First-principles data

| formula | symmetry | system | theory | result |
|---|---|---|---|---|
| Cu₂GeTe₃ | Cm, No. 8 | - | HSE12 | density of states within about 0.4 eV of the Fermi level 0.237 states/eV per atom |
| Sn6Se5S | P-62m | on the lattice of Pb6Se5S | PBEsol | density of states within about 0.4 eV of the Fermi level 0.185 states/eV per atom |
| CuGe₄ | P3₁21, No. 152 | - | PBEsol | density of states within about 0.4 eV of the Fermi level 0.409 states/eV per atom |
| La₃TiAl₂O₉ | P3̄m1, No. 164 | at 6 GPa | r2SCAN | density of states within about 0.4 eV of the Fermi level 0.234 states/eV per atom; spin polarisation near the Fermi level 80.12 %; largest spin moment on one atom 0.693 μB |
| B₇NSb₆ | I4̄m2, No. 119 | - | PBEsol | density of states within about 0.4 eV of the Fermi level 0.088 states/eV per atom |
| Pb5Si4C3 | Pm | - | mTASK | density of states within about 0.4 eV of the Fermi level 0.212 states/eV per atom |
| CdPd5Zn2 | P42/mmc | - | PBEsol | density of states within about 0.4 eV of the Fermi level 0.363 states/eV per atom; energy relative to the I4/mmm order -27.28 meV/atom |
| PdNbSe | P2₁3, No. 198 | - | rSCAN | density of states within about 0.4 eV of the Fermi level 0.986 states/eV per atom |